Formula, System, Functional, Remark, Result
α-cristobalite SiO2(101) with 4.9 NH2 per nm², "etch step (*O)3SiF + HF(g) → (*O)2SiF2 + *OH (HF breaking the Si-O back bond, with a neighbouring group of the surface as the proton's relay), 1.63 nm² cell", RPBE//r²SCAN+rVV10, "not checked against measurements; the surface is metastable, as it has a lower form", reactant adsorption energy (negative if bound) -0.43 eV; E(product) − E(separated reactants) 0.00 eV; energy change on forming the product from the separated reactants at the most favourable site identified -0.11 eV
Ge(110) with H termination away from the reaction site, "reaction C2H4(g) → C2H4* (addition to dangling bonds; one C atom bonds to each site) at two top atoms that face each other across a trough (bare Ge and bare Ge), 1.36 nm² cell", r²SCAN+rVV10, not checked against measurements, adsorption energy before reaction (negative if bound) -0.55 eV; energy of the product relative to the separated reactants -2.15 eV
amorphous Si3N4 surface terminated with 4.3 NH2 and 4.3 NH per nm², "etch step (*N)SiF3 + HF(g) → *NH + SiF4(g) (HF breaking the last Si-N back bond, with a neighbouring group of the surface as the proton's relay; once the site has reacted with 2 HF), at the Si that starts bonded to F at 1.57, F at 1.58, F at 1.59 and N at 1.68 Å, whose 1.68 Å bond breaks, 1.16 nm² cell", r²SCAN+rVV10, "not checked against measurements; one patch of a glass that a learned potential made; one site of one small amorphous model; the reference surface relaxed to a lower form; the surface is metastable, as it has a lower form", "reactant adsorption energy (negative if bound) -0.84 eV; rxn energy (sep. reactants → sep. products, best site found) -0.77 eV"
GaN(10-10) surface without adsorbates, "reaction PH3(g) → PH2* + H* (dissociative adsorption; PH2 goes to the Ga atom and H to the N atom) at two bonded surface atoms (bare Ga and bare N), 1.32 nm² cell", r²SCAN+rVV10, not checked against measurements, adsorption energy before reaction (negative if bound) -1.04 eV; energy of the product relative to the separated reactants -2.38 eV
H-covered Si(111), "reaction GeH3SiH3(g) + H* → SiH3* + GeH4(g) (exchange with a surface group; the molecule's Si atom gives one of its own H atoms to the leaving group, and takes the surface's) at a surface Si atom, 1.15 nm² cell", r²SCAN+rVV10, not checked against measurements, "reactant adsorption energy (negative if bound) -0.20 eV; E(separated products) − E(separated reactants) -0.16 eV; energy of reaction with all products still adsorbed, relative to the isolated reactants -0.31 eV; gaseous product desorption energy 0.15 eV"